GGA-PBE gives TiZrBa₂O₆ (space group Pmm2) ((010) biaxial strain, ε = +1%) (remark: doubtful) a direction-averaged hole mass mh (harmonic mean) of 1.394 m_0.

WC predicts that Zn5SSe4 (space group R3m) (+1% biaxial strain in the (0001) plane) has a direction-averaged hole mass mh (harmonic mean) of 0.263 m_0, a strain energy Es of 1.719 meV/atom and an average of the two in-plane principal stresses (tension taken as positive) of 1.273 GPa.

r2SCAN+rVV10 gives PbZrBa₂O₆ (space group Fm3̄m) ((111) biaxial strain, ε = +0.75%) (remark: doubtful) a direction-averaged hole mass mh (harmonic mean) of 1.294 m_0.

WC predicts that AlYO₃ (space group R32) (remark: doubtful) has a direction-averaged hole mass mh (harmonic mean) of 1.690 m_0.